Simulation summary

reaction SiH(SiH3)2-SiH3 + H2O (Si-Si cleavage, aqueous, Si cluster model), extra explicit H2O: 4, medium: pure water, mechanism: direct with no adduct / ωB97M-V/C-PCM//B3LYP-D4 (remark: this method missed its lab check) / overall free-energy barrier ΔG‡ (25 °C, largest climb from the reactants or any earlier minimum) 160.3 kJ/mol / log10 of the reaction rate per bond in 1/s from the Eyring equation for pure water at 25 °C -15.3
the aqueous oxidation of the Si-H bond of SiH(OH)2-H by H2O2, 3 further explicit waters, etchant at 1 mol/L, one-step oxidation / ωB97M-V/C-PCM//B3LYP-D4 (remark: this method missed its lab check) / overall free-energy barrier ΔG‡ (25 °C, largest climb from the reactants or any earlier minimum) 127.4 kJ/mol / log10 of the reaction rate per bond in 1/s from the Eyring equation at 25 °C with 1 M etchant -9.5
N(CH3)4⁺-assisted Ge–Si cleavage by aqueous OH⁻ in the Ge(SiH3)2(OH)-SiH3 model of SiGe, 1 M pre-complexed etchant, +3 explicit H2O, associative route / LC-ωPBE-D3(BJ)/SMD//B3LYP-D4 (remark: this method missed its lab check; ωB97M-V's barriers for Ge and SiGe are far above those from measured etch rates) / overall free-energy barrier ΔG‡ (25 °C, largest climb from the reactants or any earlier minimum) 95.2 kJ/mol / log10 of the pseudo-first-order Eyring rate constant per bond in s⁻¹ at 25 °C and 1 mol/L preassociated etchant -3.9
the aqueous cleavage of the Si-N bond of Si(NH2)F2-N(SiH3)2 (a cluster model of silicon nitride) by HF with HCl, 3 further explicit waters, etchant at 1 mol/L, its parts already together, associative path / ωB97M-V/C-PCM//B3LYP-D4 (remark: this method missed its lab check; a structure keeps a stray imaginary mode; probably overstates the barrier, as another protonated group would leave first; ωB97M-V's Si-N barriers are far below those from measured etch rates) / overall free-energy barrier ΔG‡ (25 °C, largest climb from the reactants or any earlier minimum) 32.2 kJ/mol / log10 of the pseudo-first-order Eyring rate constant per bond in s⁻¹ at 25 °C and 1 mol/L preassociated etchant 7.2
Ge–Si bond cleavage in GeH(OH)2-SiH3 (a cluster model of SiGe) by HF together with H3O⁺ in aqueous solution, 1 M pre-complexed etchant, +3 explicit H2O, associative route / ωB97M-V/C-PCM//B3LYP-D4 (remark: this method missed its lab check; ωB97M-V's barriers for Ge and SiGe are far above those from measured etch rates) / overall free-energy barrier ΔG‡ (25 °C, largest climb from the reactants or any earlier minimum, even an off-pathway one) 196.6 kJ/mol / log10 of the pseudo-first-order Eyring rate constant per bond in s⁻¹ at 25 °C and 1 mol/L preassociated etchant -21.7
oxidation of the Ge–Ge bond in the germanium cluster model GeH2(OH)–GeH3 by ClO⁻ in aqueous solution, multistep oxidation in 1 M etchant with 3 extra explicit solvent waters / ωB97M-V/C-PCM//B3LYP-D4 (remark: this method missed its lab check; only the oxidant's O transfer was searched, and its Cl transfer may be much faster; ωB97M-V's barriers for Ge and SiGe are far above those from measured etch rates) / overall free-energy barrier ΔG‡ (25 °C, largest climb from the reactants or any earlier minimum) 83.3 kJ/mol / log10 of the reaction rate per bond in 1/s from the Eyring equation at 25 °C with 1 M etchant -1.8
HF-mediated Sn–O bond scission in the SnO2 model cluster Sn(OH)3-OSn(OH)3 in water, with 6 more explicit water molecules and 1 mol dm⁻³ etchant, entering group attaches to the metal first, not the most favourable route found / r2SCAN-D4/SMD//B3LYP-D4 (remark: this method missed its lab check; the metal has fewer neighbors than in many solids, so may react far more easily than its film; the metal may hold too few waters; ωB97M-V's barriers on metals are below measured ones; forms with a further bridge, which can be much lower, were left out) / overall free-energy barrier ΔG‡ (25 °C, largest climb from the reactants or any earlier minimum) 58.7 kJ/mol
H3PO4-assisted hydrolysis of the Si–Si bond in the silicon cluster model Si(SiH3)2F-SiH3 in aqueous solution, 3 additional explicit H₂O, etchant at 1 mol L⁻¹, associative reaction path / ωB97M-V/SMD//B3LYP-D4 (remark: this method missed its lab check) / overall free-energy barrier ΔG‡ (25 °C, largest climb from the reactants or any earlier minimum) 112.3 kJ/mol / log10 of the reaction rate per bond in 1/s from the Eyring equation at 25 °C with 1 M etchant -6.9 / common logarithm of the per-bond second-order rate constant k_2 in L mol⁻¹ s⁻¹ (Eyring theory, 25 °C, infinite dilution) -6.9
the aqueous cleavage of the Zn-O bond of Zn(OH)(H2O)2-OZn(OH)(H2O)2 (a cluster model of an oxide of In, Ga, Zn or Sn, such as IGZO or ITO) by NH2OH (by its O), 3 further explicit waters, etchant at 1 mol/L, a path on which the metal first binds the new group / ωB97M-V/SMD//B3LYP-D4 (remark: this method missed its lab check; the metal has fewer neighbors than in many solids, so may react far more easily than its film; the metal may hold too few waters; ωB97M-V's barriers on metals are below measured ones; forms with a further bridge, which can be much lower, were left out) / overall free-energy barrier ΔG‡ (25 °C, largest climb from the reactants or any earlier minimum, even an off-pathway one) 36.2 kJ/mol / log10 of the reaction rate per bond in 1/s from the Eyring equation at 25 °C with 1 M etchant 6.5
aqueous cleavage of the Hf-O bond of Hf(OH)3-OAl(OH)2(H2O) (a cluster model of doped or mixed HfO2) by F⁻, 3 additional explicit water molecules, 1 M etchant, pathway in which the metal first binds the incoming group / ωB97M-V/SMD//B3LYP-D4 (remark: this method missed its lab check; the metal has fewer neighbors than in many solids, so may react far more easily than its film; the metal may hold too few waters; ωB97M-V's barriers on metals are below measured ones; forms with a further bridge, which can be much lower, were left out) / overall free-energy barrier ΔG‡ (25 °C, largest climb from the reactants or any earlier minimum) 49.4 kJ/mol / log10 of the reaction rate per bond in 1/s from the Eyring equation at 25 °C with 1 M etchant 4.1
cleavage of the Si-N bond in Si(NH2)3-NHSiH3 (Si3N4 cluster model) by aqueous HF in the presence of H3PO4, 1 M pre-complexed etchant, +3 explicit H2O, associative route / ωB97M-V/SMD//B3LYP-D4 (remark: this method missed its lab check; probably overstates the barrier, as another protonated group would leave first; a deeper minimum may come first, from which it would be higher; ωB97M-V's Si-N barriers are far below those from measured etch rates) / overall free-energy barrier ΔG‡ (25 °C, largest climb from the reactants or any earlier minimum) 50.7 kJ/mol / log10 of the pseudo-first-order Eyring rate constant per bond in s⁻¹ at 25 °C and 1 mol/L preassociated etchant 3.9
HF2⁻-induced splitting of GaCl2(H2O)-OGa(OH)2(H2O) (Ga2O3 model cluster) at its Ga–O bond under aqueous conditions, with 3 more explicit water molecules and 1 mol dm⁻³ etchant, entering group attaches to the metal first, not the most favourable route found / PBE0-D3(BJ)/SMD//B3LYP-D4 (remark: this method missed its lab check; the metal has fewer neighbors than in many solids, so may react far more easily than its film; the metal may hold too few waters; ωB97M-V's barriers on metals are below measured ones; forms with a further bridge, which can be much lower, were left out) / overall free-energy barrier ΔG‡ (25 °C, largest climb from the reactants or any earlier minimum) 36.1 kJ/mol
wet-chemical oxidation of the Ge-Ge bond in the germanium model cluster Ge(GeH3)2(OH)-GeH3 by aqueous H2O2 containing HF, 3 more explicit waters, c(etchant) = 1 mol/L, etchant preassembled, oxidation in multiple steps / ωB97M-V/SMD//B3LYP-D4 (remark: this method missed its lab check; ωB97M-V's barriers for Ge and SiGe are far above those from measured etch rates) / overall free-energy barrier ΔG‡ (25 °C, largest climb from the reactants or any earlier minimum) 137.1 kJ/mol / log10 of the pseudo-first-order Eyring rate constant per bond in s⁻¹ at 25 °C and 1 mol/L preassociated etchant -11.2
aqueous etch step in which H3PO4 breaks the Si-O bond of the Sn-silicate cluster Si(OH)3-OSn(OH)3, with 3 extra explicit water molecules and 1 M etchant, via an associative route other than the lowest route identified / ωB97M-V/C-PCM//B3LYP-D4 (remark: this method missed its lab check; the metal has fewer neighbors than in many solids, so may react far more easily than its film; the metal may hold too few waters; forms with a further bridge, which can be much lower, were left out) / overall free-energy barrier ΔG‡ (25 °C, largest climb from the reactants or any earlier minimum) 75.1 kJ/mol
the aqueous cleavage of the Si-O bond of Si(NH2)3-OSiH3 (a cluster model of silicon oxynitride) by HO2⁻ (keeping its O-O bond), 3 further explicit waters, etchant at 1 mol/L, an alternative to the lowest path found, associative path / ωB97M-V/SMD//B3LYP-D4 (remark: this method missed its lab check) / overall free-energy barrier ΔG‡ (25 °C, largest climb from the reactants or any earlier minimum) 57.7 kJ/mol
H3PO4-promoted Si–N hydrolysis of the silicon nitride model cluster Si(NH2)3-NHSi(OH)3 in water, with 3 extra explicit water molecules and 1 M etchant, via an associative route other than the lowest route identified / ωB97M-V/C-PCM//B3LYP-D4 (remark: this method missed its lab check; ωB97M-V's Si-N barriers are far below those from measured etch rates) / overall free-energy barrier ΔG‡ (25 °C, largest climb from the reactants or any earlier minimum) 78.3 kJ/mol
aqueous Si(OH)2F-OSi(OH)3 + F⁻ reaction (Si–O cleavage, SiO2 cluster model), A-type (associative) path, +1 explicit H2O, 1 M etchant / ωB97M-V/C-PCM//B3LYP-D4 (remark: this method missed its lab check; with so few waters the barrier may be far off) / overall free-energy barrier ΔG‡ (25 °C, largest climb from the reactants or any earlier minimum) 66.5 kJ/mol / log10 of the reaction rate per bond in 1/s from the Eyring equation at 25 °C with 1 M etchant 1.1
the aqueous oxidation of the Si-Si bond of SiH(SiH3)F-SiH3 (a cluster model of silicon) by peracetic acid with HF, 3 further explicit waters, etchant at 1 mol/L, its parts already together, multistep oxidation / LC-ωPBE-D3(BJ)/SMD//B3LYP-D4 (remark: this method missed its lab check) / overall free-energy barrier ΔG‡ (25 °C, largest climb from the reactants or any earlier minimum) 96.5 kJ/mol / log10 of the pseudo-first-order Eyring rate constant per bond in s⁻¹ at 25 °C and 1 mol/L preassociated etchant -4.1
Ta–N bond scission by H3PO4(aq) in the TaO(OH)2-NHTaO(OH)2 cluster model of an oxidized Ta nitride surface, with 3 more explicit water molecules and 1 mol dm⁻³ etchant, entering group attaches to the metal first, not the most favourable route found / ωB97M-V/C-PCM//B3LYP-D4 (remark: this method missed its lab check; the metal has fewer neighbors than in many solids, so may react far more easily than its film; the metal may hold too few waters; ωB97M-V's barriers on metals are below measured ones; forms with a further bridge, which can be much lower, were left out) / overall free-energy barrier ΔG‡ (25 °C, largest climb from the reactants or any earlier minimum) 75.6 kJ/mol
Si nitride Si-N scission by H3PO4 (SiF3-N(SiH3)2 cluster, aqueous phase), without additional explicit water molecules, etchant 1 mol L⁻¹, associative route / r2SCAN-D4/SMD//B3LYP-D4 (remark: this method missed its lab check; ωB97M-V's Si-N barriers are far below those from measured etch rates) / overall free-energy barrier ΔG‡ (25 °C, largest climb from the reactants or any earlier minimum) 34.3 kJ/mol / log10 of the reaction rate per bond in 1/s from the Eyring equation at 25 °C with 1 M etchant 6.8
oxidation of the Si-Si bond in the silicon cluster model Si(OH)3-SiH2OH by H2O2 in aqueous solution, +3 explicit H₂O, c(etchant) = 1 mol/L, stepwise oxidation, alternative to the most favorable path found / DLPNO-CCSD(T)/CBS//B3LYP-D4 plus ωB97M-V/SMD solvation (remark: this method missed its lab check) / overall free-energy barrier ΔG‡ (25 °C, largest climb from the reactants or any earlier minimum) 100.1 kJ/mol
aqueous cleavage of the Si-Si bond of Si(OH)F-Si on an edge of a ten-atom cage cut from silicon and capped with H, as on a (100) face (a cluster model of silicon) by acid hydrolysis with H3O⁺, 3 additional explicit H₂O, etchant at 1 mol L⁻¹, associative reaction path / LC-ωPBE-D3(BJ)/SMD//B3LYP-D4 (remark: this method missed its lab check; probably too high, as the hydronium must stay beside the bond) / overall free-energy barrier ΔG‡ (25 °C, largest climb from the reactants or any earlier minimum) 141.2 kJ/mol / log10 of the reaction rate per bond in 1/s from the Eyring equation at 25 °C with 1 M etchant -11.9
the aqueous cleavage of the Si-O bond of Si(OH)3-OH by water, 2 further explicit waters, in pure water, associative path / DLPNO-CCSD(T)/CBS//B3LYP-D4 plus ωB97M-V/SMD solvation (remark: this method missed its lab check) / overall free-energy barrier ΔG‡ (25 °C, largest climb from the reactants or any earlier minimum) 107.2 kJ/mol / log10 of the reaction rate per bond in 1/s from the Eyring equation for pure water at 25 °C -6.0
Ge-Ge bond cleavage in Ge(GeH3)(OH)2-GeH3 (a cluster model of germanium) by HF2⁻ in aqueous solution, A-type (associative) path, +1 explicit H2O, 1 M etchant / LC-ωPBE-D3(BJ)/SMD//B3LYP-D4 (remark: this method missed its lab check; with so few waters the barrier may be far off; ωB97M-V's barriers for Ge and SiGe are far above those from measured etch rates) / overall free-energy barrier ΔG‡ (25 °C, largest climb from the reactants or any earlier minimum) 131.5 kJ/mol / log10 of the reaction rate per bond in 1/s from the Eyring equation at 25 °C with 1 M etchant -10.2